Computed values

compound	system	theory	remark	result
monoclinic (P21/c) ZrO2 with Y on 12.5% of the cation sites and compensating vacancies on 3.12% of the O sites	clamped to the polar phase's (001) plane at 0% biaxial strain, in its own lowest orientation, one quasi-random Zr28Y4O62 cell	r2SCAN+rVV10	-	average AIM (Bader) charge of Y 2.24 e; average AIM (Bader) charge of Zr 2.67 e; average AIM (Bader) charge of O -1.35 e
otherwise clean GaN(10-10)	reaction SiH4(g) + NH2* → NH(SiH3)* + H2(g) (exchange with a surface group; the molecule's Si atom gives one of its own H atoms to the leaving group, and takes the surface's) at a surface Ga atom, a neighbouring N bears H, 1.32 nm² cell	RPBE//r2SCAN+rVV10	not checked against measurements; a higher saddle may lie on the way; other bonds change too; the reference surface relaxed to a lower form; the saddle covers only a later part of the step; the saddle covers only part of the step; the surface rearranged as it relaxed	reverse barrier from the adsorbed products 1.76 eV